Calculated properties

[DFT-r2SCAN] GeSiON2 (Cm): shear modulus μ = 83 GPa, Young's modulus = 202 GPa